DFT results

Compound  Space group  Method  Remark  Result
InMgF3  Pm-3m  PET-MAD-S 1.6 (machine-learned potential)  -  aggregate compressional wave velocity V_P 5.019 km s⁻¹; polycrystalline transverse sound velocity 2.777 km s⁻¹; elastic Debye temperature θ_D 386.1 K
AuBa₂  P-3m1, no. 164  vdW-DF2  -  formation energy per atom -0.74 eV atom⁻¹
BiMn₂  P4/nmm, no. 129  PBEsol  not the ground state  density of states within about 0.2 eV of the Fermi energy 1.146 states/eV per atom; spin polarization P close to the Fermi level 8.80 %; C44 34.06 GPa; largest atomic spin magnetic moment 2.934 μ_B
TaVIr10  C2/m  HSE06  -  formation energy per atom -0.45 eV atom⁻¹